Simulation summary

Formula & Symmetry & System & Functional & Result & observed \\
\hline
(001) rock salt GaN surface & #225 & t$_{film}$ = 8.4 Å & DFT-PBEsol & ionization energy 4.73 eV & GaN (P63mc): ionisation energy 7.5 eV (p-type; sum of electron affinity and band gap) \\
C3 Ge1 Si4 & #215 & neutral Ge-on-Si antisite defect, 32-atom simulation cell & DFT-PBE & mean outward relaxation of the nearest neighbours around the defect 0.082 Å; maximum displacement of a host atom from its unrelaxed position 0.090 Å & - \\